Crystal & System & Functional & Remark & Polarization P from ionic displacements and formal charges [μC/cm2] \\
\hline
Hf-substituted perovskite SrTiO3 (1 Hf on Ti sites per 4 formula units) & (110) thin film with in-plane lattice fixed to that of SrRuO3, P1 symmetry, pseudocubic notation with a ≤ b & PBEsol & not checked against measurements; for one orientation of the dopants; the cell is polar, so this may be a frozen ferroelectric's response; omits the quantum motion that keeps real SrTiO3 non-polar; includes local shifts around the defects & 12.2 \\
rutile cell of 8 TiO2 formula units in which 1 Sr and 2 Ta occupy Ti sites & minimum-energy configuration among those examined, no residual stress, sp. gr. Cm, rutile parent-cell axes (a ≤ b) & PBEsol & not checked against measurements; the cell is polar, so this may be a frozen ferroelectric's response; undoped rutile TiO2 comes out much too soft; includes local shifts around the defects & 16.0 \\
rutile cell of 16 TiO2 formula units with 2 Ti replaced with Al and 1 O atom removed & lowest-energy arrangement considered, (101) film with in-plane lattice parameters fixed to those of IrO2, SG P1, axes as in ideal rutile & PBEsol & not checked against measurements; the rutile cell can't hold a distortion that may lower it; functionals give different space groups; for one orientation of the dopants; the cell is polar, so this may be a frozen ferroelectric's response; undoped rutile TiO2 comes out much too soft; includes local shifts around the defects & 8.9 \\
anatase TiO2 co-doped with 2 In and 1 W on Ti sites per 8 formula units & most stable of the configurations tested, unstressed, P1 space group, axes in the ideal anatase setting with a ≤ b & r2SCAN+rVV10 & not checked against measurements; the cell is polar, so this may be a frozen ferroelectric's response; includes local shifts around the defects & 5.2 \\
Ba-substituted perovskite SrTiO3 (4 Ba on Sr sites per 8 formula units) & one quasi-random cell, (001) film clamped to the lattice of SrRuO3, space group P42mc, pseudocubic axes a ≤ b & LDA & not checked against measurements; for one orientation of the dopants; the cell is polar, so this may be a frozen ferroelectric's response; omits the quantum motion that keeps real SrTiO3 non-polar; includes local shifts around the defects & 16.4 \\
perovskite-phase SrTiO3 with La occupying 1 of the Sr sites and Al occupying 1 of the Ti sites in 4 formula units & lowest arrangement found, (001) film clamped to the lattice of SrMoO3, space group P1, pseudocubic axes a ≤ b & LDA & not checked against measurements; for one orientation of the dopants; the cell is polar, so this may be a frozen ferroelectric's response; omits the quantum motion that keeps real SrTiO3 non-polar; includes local shifts around the defects & 9.1 \\
perovskite-phase SrTiO3 with La occupying 1 of the Sr sites and Ga occupying 1 of the Ti sites in 8 formula units & P1, one SQS, σ_ij = 0, pseudocubic frame with a ≤ b ≤ c & r2SCAN+rVV10 & not checked against measurements; functionals disagree on how polar it is; the cell is polar, so this may be a frozen ferroelectric's response; its symmetry isn't settled; omits the quantum motion that keeps real SrTiO3 non-polar; includes local shifts around the defects & 3.3 \\
(La + F)-doped rutile TiO2 (8-f.u. cell, 1 Ti replaced with La, 1 O replaced with F) & most stable ordering identified (P1), optimized at zero stress, undistorted rutile axes labeled so that a ≤ b & LDA & not checked against measurements; the rutile cell is partly reconstructed; the cell is polar, so this may be a frozen ferroelectric's response; undoped rutile TiO2 comes out much too soft; includes local shifts around the defects & 4.8 \\